DFT results

CdSnSbP (space group Cc)
functional: r2SCAN+rVV10
vibrational free energy at 50 K: 28 meV per atom
vibrational free energy at 100 K: 21 meV per atom
vibrational free energy at 200 K: -3 meV per atom
vibrational free energy at 298 K: -38 meV per atom
vibrational free energy at 600 K: -189 meV per atom
vibrational free energy at 1000 K: -448 meV per atom

CeB2C (space group R-3m)
functional: DFT (r2SCAN)
vibrational free energy at 50 K: 91 meV per atom
vibrational free energy at 100 K: 90 meV per atom
vibrational free energy at 200 K: 83 meV per atom
vibrational free energy at 298 K: 70 meV per atom
vibrational free energy at 600 K: -2 meV per atom
vibrational free energy at 1000 K: -149 meV per atom

filled skutterudite CeRu4As12
functional: DFT (r2SCAN)
vibrational free energy at 50 K: 35 meV per atom
vibrational free energy at 100 K: 32 meV per atom
vibrational free energy at 200 K: 16 meV per atom
vibrational free energy at 298 K: -10 meV per atom
vibrational free energy at 600 K: -133 meV per atom
vibrational free energy at 1000 K: -355 meV per atom

PtN2 (space group Pa-3)
functional: DFT (r2SCAN)
vibrational free energy at 50 K: 100 meV per atom
vibrational free energy at 100 K: 100 meV per atom
vibrational free energy at 200 K: 95 meV per atom
vibrational free energy at 298 K: 85 meV per atom
vibrational free energy at 600 K: 26 meV per atom
vibrational free energy at 1000 K: -103 meV per atom

Sr5Bi3 (space group P63/mcm)
functional: r2SCAN+rVV10
vibrational free energy at 50 K: 14 meV per atom
vibrational free energy at 100 K: 5 meV per atom
vibrational free energy at 200 K: -29 meV per atom
vibrational free energy at 298 K: -75 meV per atom
vibrational free energy at 600 K: -261 meV per atom
vibrational free energy at 1000 K: -567 meV per atom

ZnCoGeO4 (space group P4122)
functional: r2SCAN+U
vibrational free energy at 50 K: 70 meV per atom
vibrational free energy at 100 K: 68 meV per atom
vibrational free energy at 200 K: 61 meV per atom
vibrational free energy at 298 K: 47 meV per atom
vibrational free energy at 600 K: -33 meV per atom
vibrational free energy at 1000 K: -194 meV per atom

La2MgNiO6 (space group R-3)
functional: r2SCAN+U
vibrational free energy at 50 K: 64 meV per atom
vibrational free energy at 100 K: 63 meV per atom
vibrational free energy at 200 K: 53 meV per atom
vibrational free energy at 298 K: 37 meV per atom
vibrational free energy at 600 K: -51 meV per atom
vibrational free energy at 1000 K: -223 meV per atom

CuNi(CN)4 (space group Cmcm)
functional: r2SCAN+rVV10
vibrational free energy at 50 K: 104 meV per atom
vibrational free energy at 100 K: 102 meV per atom
vibrational free energy at 200 K: 91 meV per atom
vibrational free energy at 298 K: 74 meV per atom
vibrational free energy at 600 K: -13 meV per atom
vibrational free energy at 1000 K: -179 meV per atom

LaFeGe3 (space group I4mm)
functional: DFT (r2SCAN)
vibrational free energy at 50 K: 28 meV per atom
vibrational free energy at 100 K: 24 meV per atom
vibrational free energy at 200 K: 3 meV per atom
vibrational free energy at 298 K: -29 meV per atom
vibrational free energy at 600 K: -169 meV per atom
vibrational free energy at 1000 K: -415 meV per atom

In2CrTiF8 (space group P-1)
functional: r2SCAN+U+rVV10
vibrational free energy at 50 K: 46 meV per atom
vibrational free energy at 100 K: 43 meV per atom
vibrational free energy at 200 K: 27 meV per atom
vibrational free energy at 298 K: 2 meV per atom
vibrational free energy at 600 K: -115 meV per atom
vibrational free energy at 1000 K: -327 meV per atom

K2Ti(IO3)6 (space group R-3)
functional: DFT (r2SCAN)
vibrational free energy at 50 K: 61 meV per atom
vibrational free energy at 100 K: 59 meV per atom
vibrational free energy at 200 K: 46 meV per atom
vibrational free energy at 298 K: 24 meV per atom
vibrational free energy at 600 K: -77 meV per atom
vibrational free energy at 1000 K: -267 meV per atom

Li8PtO6 (space group R-3)
functional: DFT (r2SCAN)
vibrational free energy at 50 K: 78 meV per atom
vibrational free energy at 100 K: 78 meV per atom
vibrational free energy at 200 K: 72 meV per atom
vibrational free energy at 298 K: 61 meV per atom
vibrational free energy at 600 K: -7 meV per atom
vibrational free energy at 1000 K: -152 meV per atom

Ta4FeP (space group P4/mcc)
functional: DFT (r2SCAN)
vibrational free energy at 50 K: 32 meV per atom
vibrational free energy at 100 K: 28 meV per atom
vibrational free energy at 200 K: 9 meV per atom
vibrational free energy at 298 K: -20 meV per atom
vibrational free energy at 600 K: -153 meV per atom
vibrational free energy at 1000 K: -388 meV per atom

Cu(AsF6)2 (space group P-1)
functional: r2SCAN+rVV10
vibrational free energy at 50 K: 64 meV per atom
vibrational free energy at 100 K: 62 meV per atom
vibrational free energy at 200 K: 51 meV per atom
vibrational free energy at 298 K: 32 meV per atom
vibrational free energy at 600 K: -61 meV per atom
vibrational free energy at 1000 K: -240 meV per atom

CaZn2Si2O7·H2O (space group Aea2)
functional: DFT (r2SCAN)
vibrational free energy at 50 K: 111 meV per atom
vibrational free energy at 100 K: 110 meV per atom
vibrational free energy at 200 K: 103 meV per atom
vibrational free energy at 298 K: 89 meV per atom
vibrational free energy at 600 K: 16 meV per atom
vibrational free energy at 1000 K: -131 meV per atom

SmNiIn (space group P-62m)
functional: DFT (r2SCAN)
vibrational free energy at 50 K: 20 meV per atom
vibrational free energy at 100 K: 14 meV per atom
vibrational free energy at 200 K: -13 meV per atom
vibrational free energy at 298 K: -51 meV per atom
vibrational free energy at 600 K: -213 meV per atom
vibrational free energy at 1000 K: -487 meV per atom

BiSbS3 (space group Pnma)
functional: r2SCAN+rVV10
vibrational free energy at 50 K: 29 meV per atom
vibrational free energy at 100 K: 24 meV per atom
vibrational free energy at 200 K: 1 meV per atom
vibrational free energy at 298 K: -32 meV per atom
vibrational free energy at 600 K: -177 meV per atom
vibrational free energy at 1000 K: -428 meV per atom

Zn2Cr2O7 (space group C2/c)
functional: r2SCAN+U
vibrational free energy at 50 K: 67 meV per atom
vibrational free energy at 100 K: 65 meV per atom
vibrational free energy at 200 K: 54 meV per atom
vibrational free energy at 298 K: 35 meV per atom
vibrational free energy at 600 K: -58 meV per atom
vibrational free energy at 1000 K: -235 meV per atom

Sr3ZnPdO6 (space group R-3c)
functional: DFT (r2SCAN)
vibrational free energy at 50 K: 53 meV per atom
vibrational free energy at 100 K: 51 meV per atom
vibrational free energy at 200 K: 40 meV per atom
vibrational free energy at 298 K: 19 meV per atom
vibrational free energy at 600 K: -81 meV per atom
vibrational free energy at 1000 K: -272 meV per atom

CuPdF4 (space group P21/c)
functional: r2SCAN+rVV10
vibrational free energy at 50 K: 51 meV per atom
vibrational free energy at 100 K: 48 meV per atom
vibrational free energy at 200 K: 34 meV per atom
vibrational free energy at 298 K: 12 meV per atom
vibrational free energy at 600 K: -96 meV per atom
vibrational free energy at 1000 K: -295 meV per atom

ferropseudobrookite (FeTi2O5)
functional: r2SCAN+U
vibrational free energy at 50 K: 69 meV per atom
vibrational free energy at 100 K: 68 meV per atom
vibrational free energy at 200 K: 61 meV per atom
vibrational free energy at 298 K: 46 meV per atom
vibrational free energy at 600 K: -34 meV per atom
vibrational free energy at 1000 K: -196 meV per atom

AlNbO4 (space group Pbcn)
functional: DFT (r2SCAN)
vibrational free energy at 50 K: 80 meV per atom
vibrational free energy at 100 K: 79 meV per atom
vibrational free energy at 200 K: 74 meV per atom
vibrational free energy at 298 K: 63 meV per atom
vibrational free energy at 600 K: -5 meV per atom
vibrational free energy at 1000 K: -149 meV per atom

In2Se3 (space group R-3c)
functional: r2SCAN+rVV10
vibrational free energy at 50 K: 23 meV per atom
vibrational free energy at 100 K: 17 meV per atom
vibrational free energy at 200 K: -8 meV per atom
vibrational free energy at 298 K: -45 meV per atom
vibrational free energy at 600 K: -201 meV per atom
vibrational free energy at 1000 K: -469 meV per atom

LiAlSiO4·H2O (space group Pna21)
functional: DFT (r2SCAN)
vibrational free energy at 50 K: 136 meV per atom
vibrational free energy at 100 K: 135 meV per atom
vibrational free energy at 200 K: 129 meV per atom
vibrational free energy at 298 K: 117 meV per atom
vibrational free energy at 600 K: 54 meV per atom
vibrational free energy at 1000 K: -76 meV per atom